DFT results

## ordered SnS0.5Te0.5 (No. 6)
DFT-PBE results
mean distance from Sn to its nearest neighbour: 2.671 Å